First-principles data

[MACE-MPA-0 (machine-learned potential)] Al3Mo13 [Amm2]: E_f = -0.06 eV/atom
[HSEsol] AlSbSe4 [#12]: calculated band-gap energy = 0.00 eV